Computed values

Task: estimate the r2SCAN meta-GGA result for an O atom (bonded to 3 Ga; 2.93 Å from the defect) at interstitial H (charge -1; as a hydroxyl; nearest metals Ga at 2.6 Å, Ga at 2.6 Å, Ga at 2.8 Å, Ga at 2.9 Å and Ga at 3.1 Å) in amorphous Ga2O3 (a-Ga2O3) (remark: not checked against measurements; a learned potential made the glass; metals trap two of the electrons, and in HSE06 such forms are almost never as stable as charge +1; includes a lasting rearrangement of the glass; without the cell's charged background, about 0.2 eV higher per unit of positive charge; with the core hole its sign may differ).
Answer: initial-state oxygen 1s core-electron binding energy minus its mean value in the film without defects -0.35 eV and initial-state contribution to the O 1s binding energy shift, referenced to the same atom with no defect present 0.11 eV

Q: What does r2SCAN meta-GGA give for an O atom (bonded to 2 In and 1 Zn; to 2 In and 2 Zn without the defect; 2.21 Å from the defect) at an O vacancy holding two H (charge +2; as one H on metal and a hydroxyl; the missing O was bonded to 1 In, 1 Ga and 1 Zn; nearest metals Zn at 1.7 Å, Ga at 2.0 Å, In at 2.8 Å, Zn at 3.3 Å and Zn at 3.3 Å) in non-crystalline In–Ga–Zn oxide with [In]:[Ga]:[Zn] = 5:1:6 (remark: not checked against measurements; a learned potential made the glass; without the cell's charged background, about 0.2 eV higher per unit of positive charge; with the core hole its sign may differ)?
A: The initial-state oxygen 1s core-electron binding energy minus its mean value in the film without defects is -0.38 eV and the initial-state contribution to the O 1s binding energy shift, referenced to the same atom with no defect present is 0.11 eV.

Q: What does DD-r²SCAN give for the H–N complex (H_{i}–N_{i}) in monoclinic HfO2 in P2_1/c (net spin 1 μB at charge +3 and 0 μB at charge +2, in a metastable form at charge +2) (remark: the pair isn't bound at some charges; such values missed their lab check)?
A: The lattice relaxation energy in charge state +3, starting from the relaxed structure of charge state +2 is 1.94 eV, the Huang–Rhys S of the final charge state +3 after a vertical transition at the geometry of charge state +2 is 57, the effective vibrational energy ħΩ of the charge +3 state along the +3/+2 configuration coordinate is 31 meV, the lattice relaxation energy in charge state +2, starting from the relaxed structure of charge state +3 is 2.09 eV, the Huang–Rhys S of the final charge state +2 after a vertical transition at the geometry of charge state +3 is 41 and the effective vibrational energy ħΩ of the charge +2 state along the +3/+2 configuration coordinate is 47 meV.

Task: estimate the harmonic transition-state theory on RPBE//rev-vdW-DF2 result for the reaction SiH4* + F* → SiH3* + HF* on Si-terminated hexagonal MoSi2(10-11).
Answer: log10 of the forward reaction rate per site in s⁻¹ at unit coverages and 200 °C -6.5, log10 of the forward reaction rate per site in s⁻¹ at unit coverages and 300 °C -3.4, log10 of the forward reaction rate per site in s⁻¹ at unit coverages and 400 °C -1.2 and log10 of the backward rate constant in site⁻¹ s⁻¹ at 300 °C and unit coverages 2.0